r2SCAN+rVV10 gives YRhIn in P-62m, No. 189 a density of 8.14 g/cm³, an energy above competing phases of -39 meV/atom, a cohesive energy of 5.10 eV/atom and a states at Fermi level of 0.59 per eV per atom.
PBE predicts that TaW3Ni in P4/nmm, No. 129 has a density of 16.98 g/cm³, an energy above competing phases of 18 meV/atom, a cohesive energy of 7.74 eV/atom and a states at Fermi level of 0.36 per eV per atom.